DFT results

r2SCAN+rVV10 gives the reaction BuSH → SBu* + H* (by S-H scission, opening one of the surface's Si-O bonds; BuSH = butanethiol) on dehydrated a-SiO2 (1.4 free OH nm⁻², strained and exposed Si) (1.45 nm² of surface per supercell) (remark: one patch of a glass that a learned potential made; the slab has a lower form) a length of the new H-O bond in the product of 0.97 Å and a length of the new S-Si bond in the product of 2.11 Å.